α-lanthanum metaborate, substitutional fluorine impurity at the oxygen site | the study of a defect (r²SCAN, against HSE06's band edges) | mid-gap defect formation energy in the most favourable chemical-potential limit 1.66 eV
CuSn₂As₃ [#119] | r²SCAN+rVV10 | total magnetic moment per atom 0.0 Bohr magnetons per atom
Pd3Se [Cmcm], (112) surface | the study of adsorption in BEEF-vdW (on RPBE's structures) | σ(E_ads) of CH₃ from the BEEF-vdW ensemble 0.37 eV
Ni₂CuAl₃ [#65] | r2SCAN | bulk modulus K 163 GPa